First-principles data

compound, space group, functional, density [g/cm³], energy above competing phases [meV/atom], cohesive energy [eV/atom]
monoclinic Al3MnN4, No. 8, r2SCAN meta-GGA, 3.85, 112, 5.40